Formula, System, Theory, Remark, "Infrared intensity I⊥ (per cell, field perpendicular to the surface plane) [km/mol]"
α-cristobalite SiO2(101) with 4.9 single silanols per nm², "band of the antisymmetric deformation of CH3 bonded to Si (4 modes per cell) at the reacting site after the step O-H* + SiMe3(NEt2) → O-SiMe2(NEt2)* + CH4, 1.6 nm² cell", rev-vdW-DF2, not checked against measurements; the product may have lower forms, 6.4